DFT results

Q: What does BLYP give for AlGaNb6 in Pm-3 (remark: doubtful: it includes the strain energy of another functional's geometry)?
A: The heat of formation is -0.12 eV/atom.

Task: estimate the HSE result for BiTaTi2 in P4/mmm.
Answer: Debye temperature from elastic constants 330.4 K